CuC2N3 (Cmcm) (-1% biaxial strain in the (001) plane) was studied in B3LYP, where its calculated E_gap equals 4.1 eV.

Within HSE06 hybrid DFT, Y2SiSe (P4/mmm) (on the lattice of Sc2SiSe) is found to have a calculated E_gap of 0.0 eV.

Within HSE06+D3(BJ), TaSe2 (R-3m) is found to have a calculated E_gap of 0.0 eV. As measured, TaSe2 (phase not stated) has a band gap of 0 eV (a metal, no gap).

Within HSE06 hybrid DFT, SrAl2Se4 (I422) (on the lattice of CaAl2Se4) is found to have a calculated E_gap of 3.9 eV.